| Formula | Space group | Case | Functional | Remark | Result |
|---|---|---|---|---|---|
| Au₂Ti | I4/mmm, No. 139 | (101) surface plane, 15.8 Å film | DFT (PBEsol) | - | DOS within ~0.2 eV of E_F 0.839 states/eV per atom; spin polarization P close to the Fermi level 16.70 %; maximum spin magnetic moment on a single atom 0.327 Bohr magnetons |
| GaRhVTi | F4̄3m, No. 216 | (110) surface plane, 6.5 Å film | r2SCAN meta-GGA | - | DOS within ~0.2 eV of E_F 0.504 states/eV per atom; spin polarization P close to the Fermi level 41.25 %; maximum spin magnetic moment on a single atom 2.419 Bohr magnetons |
| Co₅Mn | P4/mmm, No. 123 | (101) surface plane, 7.1 Å film | r2SCAN meta-GGA | - | DOS within ~0.2 eV of E_F 0.907 states/eV per atom; spin polarization P close to the Fermi level -60.34 %; maximum spin magnetic moment on a single atom 3.469 Bohr magnetons |
| CuCaP₂ | - | film with its surfaces parallel to the (100) planes, about 10 Å thick (on the ordered crystal's own axes) | HSE06 hybrid DFT | doubtful | DOS within ~0.2 eV of E_F 0.235 states/eV per atom |
| AgMgSr₂ | P4/mmm, No. 123 | (110) surface plane, 8.3 Å film | r2SCAN meta-GGA | doubtful | DOS within ~0.2 eV of E_F 0.801 states/eV per atom |
| AlAg₂Ba | P6₃/mmc, No. 194 | - | r2SCAN+SOC | - | DOS within ~0.2 eV of E_F 0.519 states/eV per atom |
| BaRhPtIn2 | P4/nmm | - | HISS+SOC | - | DOS within ~0.2 eV of E_F 0.367 states/eV per atom |
| Cu₂NiLa | P1̄, No. 2 | - | SG4 | - | DOS within ~0.2 eV of E_F 0.578 states/eV per atom |
| Al₂Mo₃W₃ | R32, No. 155 | (101̄0) surface plane, 10.1 Å film | r2SCAN meta-GGA | - | DOS within ~0.2 eV of E_F 0.687 states/eV per atom |
| Pt₈Sb | I4/mmm, No. 139 | (100) surface plane, 8.4 Å film | r2SCAN+SOC | - | DOS within ~0.2 eV of E_F 1.147 states/eV per atom |
| W6Mo | I4/mmm | - | DFT (PBEsol) | - | DOS within ~0.2 eV of E_F 0.501 states/eV per atom; G_Hill 150.1 GPa; isotropic Young's modulus in the Voigt–Reuss–Hill (VRH) scheme 389.0 GPa; stiffness matrix element C11 533.5 GPa; stiffness matrix element C12 211.0 GPa; stiffness matrix element C13 208.4 GPa |
| HfCo2Al5 | I4/mmm | (100) surface, 7.9 Å film | r2SCAN meta-GGA | - | DOS within ~0.2 eV of E_F 0.683 states/eV per atom |